Calculated properties

| formula | space group | case | method | remark | result |
|---|---|---|---|---|---|
| GaSb | F-43m | interstitial H at the Sb core of the 30° Shockley partial, Burgers vector 1/6⟨112⟩, line along ⟨110⟩, glide plane (111), core structure: glide set, with its core atoms paired along the line, one defect per 17.3 Å of line | r2SCAN | this method missed its lab check in Si; includes the potential of a charged line, which depends on the cell | binding energy to the dislocation (positive = attractive) for a mid-gap Fermi level, charge state -1 at the core and +1 in the bulk 0.95 eV; defect–dislocation interaction energy at defect charge q = -1, with attraction counted as positive 1.15 eV |
| BAs | F-43m | substitutional P on the B site at the As-core 90° Shockley partial, Burgers vector 1/6⟨112⟩, line along ⟨110⟩, glide plane (111), core structure: glide set, with the double-period reconstruction, one defect per 13.5 Å of line | HSE06 on r²SCAN geometries | the same calculation in r2SCAN missed its lab check in Si; the core shifts or is rebuilt, so it depends on the defects' spacing; includes the potential of a charged line, which depends on the cell; an electronic state is unsure | Eb to the dislocation, attraction positive, EF − E_VBM = 46% of Eg, q = -2 at the core and +2 in the bulk 2.68 eV |
| GaAs | F-43m | H in an interstitial site at the Ga core of the sessile vacancy-type Frank partial, Burgers vector 1/3⟨111⟩, line along ⟨110⟩, fault plane (111), lowest core structure found, one defect per 16.0 Å of line | dielectric-dependent r²SCAN hybrid on r²SCAN geometries | the same calculation in r2SCAN missed its lab check in Si; includes the potential of a charged line, which depends on the cell | defect–dislocation interaction energy at defect charge q = +1, with attraction counted as positive 1.36 eV |
| Si | Fd-3m | gold interstitial at the Lomer edge dislocation, Burgers vector 1/2⟨110⟩, line along ⟨110⟩, glide plane (001), core structure: 5/7 ring, one defect per 15.4 Å of line | r2SCAN | this method missed its lab check; the crystal between the cell's cores is strongly sheared | binding energy to the dislocation (positive = attractive) for a mid-gap Fermi level, charge state 0 at the core and +1 in the bulk 1.92 eV; defect–dislocation interaction energy at defect charge q = +1, with attraction counted as positive 1.86 eV; defect–dislocation interaction energy at defect charge q = 0, with attraction counted as positive 2.21 eV; defect–dislocation interaction energy at defect charge q = -1, with attraction counted as positive 2.45 eV |